C₂H₁₂CuN₈O₈ [C2/c, #15] by r²SCAN+rVV10 → net spin moment 0.03 μ_B/atom
CeCmBr₆ [Amm2, #38] by r²SCAN+rVV10 → electron density-of-states effective mass 25 m0, effective conduction band density of states (300 K) 3.1e+21 cm^-3, gap to the next-higher conduction band in the same spin channel 0.03 eV, m*_DOS,h 21 m0, hole effective density of states (Nv) at room temperature 2.4e+21 cm^-3, energy offset ΔE to the next same-spin valence band 1.22 eV
Nb₃Cs₂O₅F₇ [C2/c, #15] by r²SCAN → per-atom electron population of the occupied Cs(5p) states 6.0, band center ε_5p − E_VBM of occupied Cs states -5.55 eV, per-atom electron population of the occupied Nb(4d) states 2.4, band center ε_4d − E_VBM of occupied Nb states -3.68 eV, per-atom electron population of the occupied O(2p) states 4.8, band center ε_2p − E_VBM of occupied O states -1.94 eV
PuK₃Se₄ [P2/c, #13] by r²SCAN+rVV10 → mean Bader effective charge QB of K 0.80 e, mean Bader effective charge QB of Pu 1.79 e, mean Bader effective charge QB of Se -1.05 e